First-principles data

Hf2S3Se in Pm, No. 6 / rVV10 / E_f: -1.6 eV/atom
alpha-SnWO4, (001) biaxial strain, ε = +1.5% / r²SCAN / lowest optical-branch frequency at the BZ center (negative for an imaginary mode): -35.66 cm^-1
Ta2V in I4/mmm, No. 139 / PET-OMat-S (machine-learned potential) / volume per atom: 17 Å3/atom
ZrHfPb2O6 in Imm2, No. 44 / mBJ / direction-averaged hole mass mh (harmonic mean): 1.562 m₀
SnZrYC in P-3m1, No. 164 / HSEsol / volume per atom: 19 Å3/atom
NbTaMg4N6 in Cm, No. 8, under 7.5 GPa / r²SCAN (remark: without LO-TO splitting) / highest-frequency Γ mode without LO–TO splitting: 854 cm^-1
MoW3S4O4 in Pm, No. 6 / HLE17 / electron effective mass: 0.71 m₀
In3BN3P in P3m1, -2% biaxial strain in the (11-20) plane / N12 / E_strain: 10.59 meV/atom / mean biaxial stress (tension positive): -5.750 GPa
Mo4C in I4_1/amd, No. 141 / GGA-PBEsol / near-Fermi-level density of states (DOS, window half-width ≈ 0.2 eV): 0.749 states/eV per atom
InAl5N4As2 in R3, +2.4% biaxial strain in the (0001) plane / r²SCAN / calculated minimum direct band gap: 1.801 eV
WTi5C3 in P3m1, No. 156 / GGA-PBEsol / volume per atom: 13 Å3/atom
Al2SrC2 in P-3m1, No. 164 / r²SCAN / calculated density: 3.893 g/cm³ / mean nearest-neighbour distance: 2.237 Å / lattice parameter along the a axis: 3.519 Å / cell length c: 6.587 Å / mean distance between the strontium site and the 12 closest atoms: 3.017 Å